Simulation summary

SnBi [I-4m2], +3.6% (100) biaxial strain, out-of-plane dimension fixed by PBE → wavenumber of the lowest-lying optical phonon at the Brillouin zone centre (negative if imaginary) 36.25 cm⁻¹